Simulation summary

compound	system	method	result
gaseous GaCl2(NiPr2)	-	PBE0-D3(BJ)	interatomic distance between the central gallium atom and the chlorine atom of the ligand 2.127 Å; interatomic distance between the central gallium atom and the nitrogen atom of the ligand 1.790 Å; intrinsic atomic orbital partial charge on the central gallium 0.83 e; net Bader charge on the Ga center 1.61 e
gaseous GaCl(NH3)	name: amminechlorogallium	ωB97X-D3(BJ)	internuclear separation R(Ga–Cl) 2.273 Å; internuclear separation R(Ga–N) 2.503 Å; Cl–Ga–N angle 81 °